DFT results

[B3LYP-D4/C-PCM] the second intermediate in the aqueous oxidation of the In-P bond of In(OH)2(H2O)-PH2 (a cluster model of InP) by HO2⁻, 3 further explicit waters, etchant at 1 mol/L, multistep oxidation; at this point: with the bond whole and a new group other than water on the metal after the oxidant has split: interatomic distance r(In-P) for the bond to the departing group = 2.580 angstrom
[B3LYP-D4/C-PCM] first transition state for In–P bond cleavage in InCl2(H2O)-PH2 (InP cluster model) by HF in water, 3 further explicit waters, etchant at 1 mol/L, a path on which the metal first binds the new group; at this point: In-F forms and H transfer: interatomic distance r(In-P) for the bond to the departing group = 2.506 angstrom, abs(ν_imag) = 94 cm-1, In-F distance (forming bond) = 2.550 angstrom, forming bond–leaving group bond angle = 84 degrees